DFT (PBEsol) predicts that tetragonal YCuNiP2 (I-4m2) has a product of resistivity and electron mean free path along the c direction of 6.813 10⁻¹⁶ Ω m².

r2SCAN meta-GGA gives tetragonal TaW4 (I4/mmm) a product of resistivity and electron mean free path along the c direction of 13.70 10⁻¹⁶ Ω m².

r2SCAN meta-GGA gives tetragonal ScTi4Cu (P4/mmm) a product of resistivity and electron mean free path along the c direction of 24.14 10⁻¹⁶ Ω m².

DFT (PBEsol) predicts that hexagonal TaCuGe (P6_3/mmc) (constrained to the ZrCuGe lattice) has a product of resistivity and electron mean free path along the c direction of 12.93 10⁻¹⁶ Ω m².